Computed values

We ran MACE-MPA-0 (machine-learned potential) on LuGeNO$_{2}$ [Imma] (remark: without LO-TO splitting) and found that its highest Γ-point phonon frequency is 706 cm⁻¹.
When the Zr-Pd-Pt compound ZrPd$_{4}$Pt$_{4}$ [Cm] is calculated with EAM (force field), the atomic volume is 15.7 Å3/atom.